First-principles data

crystal & space group & case & method & remark & result & expt. \\
\hline
YGa3N4 & No. 121 & - & PBEsol & - & low-frequency dielectric constant 12.3 & - \\
Zr2SSeTe2 & No. 156 & - & r²SCAN+SOC & - & near-Fermi-level density of states (DOS, window half-width ≈ 0.2 eV) 0.404 states/eV per atom & - \\
Cs2NaLiZn2Se4 & No. 21 & - & WC & - & orientationally averaged effective hole mass (harmonic average) 0.557 mₑ & - \\
Ag2Na3H5 & No. 12 & - & r²SCAN & doubtful & orientationally averaged effective hole mass (harmonic average) 0.944 mₑ & - \\
ZrSn2Se6 & P-3m1 & - & rev-vdW-DF2 & - & calculated E_g 0.25 eV & - \\
ZrAl3-type Pd3In & I4/mmm & +2% biaxial strain in the (100) plane, other dimensions held & r²SCAN & without LO-TO splitting & maximum zone-center phonon frequency (no LO-TO splitting) 179 cm-1 & - \\
InBiO4 & No. 13 & - & MACE-MPA-0 (machine-learned potential) & without LO-TO splitting & maximum zone-center phonon frequency (no LO-TO splitting) 577 cm-1 & - \\
MgY2Cd & P4mm & - & AM05 & - & volume 26.2 Å^3/atom & - \\
Zr2Si2SeS & P4mm & - & r²SCAN & - & Voigt–Reuss–Hill shear modulus 73.18 GPa; modulus of elasticity (Hill average) 175.2 GPa; ω_max(Γ) of the simulation cell 397.9 cm-1; polycrystalline Poisson's ratio ν (Hill average) 0.197; polycrystalline P-wave velocity 6.027 km/s; transverse wave speed c_T in a polycrystalline solid 3.702 km/s & - \\
ZnInAlO4 & No. 74 & - & PBEsol & - & Voigt–Reuss–Hill shear modulus 78.39 GPa; modulus of elasticity (Hill average) 203.3 GPa; polycrystalline Poisson's ratio ν (Hill average) 0.297; polycrystalline P-wave velocity 6.833 km/s; transverse wave speed c_T in a polycrystalline solid 3.673 km/s & - \\
NbPtAl2 & P4/mmm & -1.5% uniaxial strain along [001] & HSE06 & - & volume 15.4 Å^3/atom & - \\
Heusler Ru2MnGa & No. 225 & - & rev-vdW-DF2 & not the ground state & net spin moment 0.54 μ_B/atom & - \\
NaAgHgGeSSe3 & No. 1 & - & TM & - & CBM effective mass 0.13 mₑ & - \\
MgCd3S2Se2 & No. 160 & at 4.5 GPa & r²SCAN & - & lattice parameter a 4.105 Å; unit-cell edge length c 40.47 Å; density ρ 4.922 g/cm3; average nearest-neighbor distance 2.503 Å; shortest bond length from S to its first coordination sphere 2.452 Å; longest S–neighbour distance in the first coordination sphere 2.503 Å & - \\
Pb4SnSe3Te2 & No. 160 & - & optB88-vdW & doubtful: it includes the strain energy of another functional's geometry & formation energy per atom -0.50 eV atom⁻¹ & - \\
Na2VI3F & Immm & - & PBEsol & - & volume 27.4 Å^3/atom & - \\
Ba2CrVSO5 & No. 107 & - & PBEsol & not the ground state; without LO-TO splitting & maximum zone-center phonon frequency (no LO-TO splitting) 578 cm-1 & - \\
Ti2Pt3 & No. 12 & - & r²SCAN & - & min. optical phonon freq. at Γ (imag. as negative) 93.94 cm-1 & - \\
zinc-blende SrO & F-43m & - & r²SCANh & - & calculated minimum direct band gap 4.469 eV & SrO (phase not stated): smallest direct gap = 5.79 eV (2 K, at X) \\
TiPtCu2 & No. 123 & keeping the HfPtCu2 lattice & OFR2 & - & near-Fermi-level density of states (DOS, window half-width ≈ 0.2 eV) 0.974 states/eV per atom; Fermi velocity averaged over the Fermi surface 3.099 10⁵ m/s; spin polarization near the Fermi level 19.34 %; largest local magnetic moment (spin contribution) 0.679 μ_B & - \\
In3B2As5 & No. 44 & - & PBEsol+D3(BJ) & doubtful: it includes the strain energy of another functional's geometry & formation energy per atom 0.12 eV atom⁻¹ & - \\
Li3Ti3Ir3SnSi2 & No. 44 & - & HSE06 & - & calculated minimum direct band gap 1.925 eV & - \\
Ga5AlP2As4 & No. 146 & - & SevenNet-0 (machine-learned potential) & - & Voigt–Reuss–Hill shear modulus 30.30 GPa; modulus of elasticity (Hill average) 78.96 GPa; stiffness matrix element C11 107.7 GPa; stiffness matrix element C12 48.51 GPa; stiffness matrix element C13 41.86 GPa; stiffness matrix element C33 121.8 GPa & - \\
BaSr & No. 187 & - & HSEsol & - & near-Fermi-level density of states (DOS, window half-width ≈ 0.2 eV) 1.235 states/eV per atom; Fermi velocity averaged over the Fermi surface 2.742 10⁵ m/s & - \\
Cu2InBS4 & I-4 & - & PBEsol & - & volume 17.1 Å^3/atom & - \\
lanthanum diselenide & No. 71 & (010) biaxial strain, ε = +0.75% & vdW-DF3-opt2 & - & volume 29.2 Å^3/atom & - \\
RuAuBi2O6 & No. 146 & - & SevenNet-l3i5 (machine-learned potential) & - & min. optical phonon freq. at Γ (imag. as negative) 43.48 cm-1 & - \\
Ba3CaSe4 & No. 123 & [110] axis strained uniaxially by -1.5% & PET-OMat-S (machine-learned potential) & - & volume 34.6 Å^3/atom & - \\
Ba2AlTaO6 & Fm-3m & - & mTASK & - & calculated minimum direct band gap 4.847 eV & - \\
NiPtPd8Bi2 & C2/m & - & r²SCAN & - & density ρ 13.11 g/cm3; average nearest-neighbor distance 2.785 Å; lattice parameter a 9.342 Å; length of lattice vector b 8.553 Å; unit-cell edge length c 4.913 Å; conventional-cell β 100.6 deg & - \\
BaY & P-3m1 & - & PBEsol & - & density ρ 4.699 g/cm3; average nearest-neighbor distance 3.632 Å; lattice parameter a 3.837 Å; unit-cell edge length c 12.54 Å; average of the 12 shortest interatomic distances from the Y site 3.735 Å & - \\
Cd6SeTe5 & P-4m2 & - & PET-OMat-S (machine-learned potential) & - & min. optical phonon freq. at Γ (imag. as negative) 26.57 cm-1 & - \\